Simulation summary

PET-OMAD-S+D3(BJ) (machine-learned potential) predicts that Sn on the Ga site (Sn_Ga) (site 2 of 2) in monoclinic In₃Ga₂P₄As (Cm, No. 8) (substituted fraction x = 1/6) has a substitutional energy of 0.66 eV.
rSCAN gives F on the O site (F_O) (6-fold site) in monoclinic La₂O₃ (C2/m, No. 12) (-1% (11-20) epitaxial strain, dopant fraction 1/18) (remark: doubtful: it includes the strain energy of another functional's geometry) a substitutional energy of 0.69 eV.
vdW-DF3-opt2 gives Ga substituting for Ge (next to 2 Ge and 2 Si) in Sn2Ge3Si7 (Cm) (1 in 9) (remark: doubtful: it includes the strain energy of another functional's geometry) a substitutional energy of 0.15 eV.
PET-OMAD-S (machine-learned potential) predicts that Si on the C site (Si_C) in trigonal TaMo₃CN₃ (P3m1, No. 156) (substituted fraction x = 1/4) has a substitutional energy of 2.92 eV.
r²SCAN gives Co on the Pt site (Co_Pt) in rhombohedral RuPt₂Al₄ (R-3m, No. 166) (substituted fraction x = 1/8) (remark: doubtful) a substitutional energy of 2.19 eV.
MACE-MPA-0 (machine-learned potential) gives Y on the Ba site (Y_Ba) in orthorhombic BaSc₂ZrO₆ (Pmn2₁, No. 31) (substituted fraction x = 1/4) a substitutional energy of -1.32 eV.
BEEF-vdW predicts that Sn on the Ga site (Sn_Ga) in tetragonal CaRh₂GaSi (I4mm, No. 107) (substituted fraction x = 1/5) has a substitutional energy of 0.48 eV.
PET-OMAD-S (machine-learned potential) gives N substituting for P (site 1 of 5) in Ga5AlP5As (P3m1) (1 in 15) a substitutional energy of 0.71 eV.